{"formula": "Zr2NiIr", "sg": "P21/m", "xc": "DFT-r2SCAN", "interband ε2 (0.5 eV)": 67, "interband ε2 (0.75 eV)": 54, "interband ε2 (1 eV)": 36, "interband ε2 (1.25 eV)": 30, "interband ε2 (1.5 eV)": 29, "interband ε2 (2 eV)": 23}
{"formula": "SrCa3V4O12", "sg": "Pm", "xc": "r²SCAN+U", "mean Bader charge (Sr) [e]": 1.61, "mean Bader charge (Ca) [e]": 1.62, "mean Bader charge (V) [e]": 2.21, "mean Bader charge (O) [e]": -1.27}
{"formula": "Er2MgS4", "sg": "Fd-3m", "xc": "DFT-r2SCAN", "distance to the next valence band [eV]": 0.00}
{"formula": "CuNBr", "sg": "P21/c", "xc": "r²SCAN+rVV10", "volume [Å³ per atom]": 21.3}